First-principles data

## InGaZnO4 (amorphous, low density, 5.24 g/cm³), O atom (bonded to 1 In and 2 Ga; 3.73 Å from the defect) at an O vacancy (charge 0; the missing O was bonded to 1 In and 2 Zn; nearest metals Zn at 1.6 Å, In at 1.8 Å, Zn at 2.1 Å, Zn at 3.8 Å and In at 4.0 Å)
LAK on r2SCAN geometries results
remark: such values missed their lab check; a learned potential made the glass
electric quadrupole coupling constant C_Q of the O-17 nucleus: 5.57 MHz

## non-crystalline In–Ga–Zn oxide with [In]:[Ga]:[Zn] = 2:1:3, O atom (bonded to 2 In and 2 Zn at 1.94 to 2.32 Å) (the lower in coupling of 2 such), quenched, defect-free, sample ID 2
r2SCAN with semicore states results
remark: such values missed their lab check; a learned potential made the glass
electric quadrupole coupling constant C_Q of the O-17 nucleus: -1.86 MHz